DFT results

According to r²SCAN, a Zr3SiC(010) slab (space group Cmcm, #63) (2 Si termination above 2 Zr) has a work function of 4.8 eV.